Calculated properties

formula & symmetry & theory & result \\
\hline
BaSrCa2N8 & P2 & SevenNet-l3i5 (machine-learned potential) & volume 15.4 Å³ per atom \\
HfNi4Au & F-43m & PBEsol+DMFT & largest lasting magnetic moment of any d shell in the paramagnetic regime 0.107 μ_B; maximum short-time (τ = 0) d-shell moment 1.014 μ_B; quasiparticle mass enhancement 1.550 \\
TiOs2Ge & Fm-3m & HSE06 & volume 13.9 Å³ per atom \\
CaMg3Se4 & Cm & PBEsol & transverse acoustic velocity vT in polycrystalline form 1.524 km s⁻¹; θD from the mean sound velocity 169.3 K \\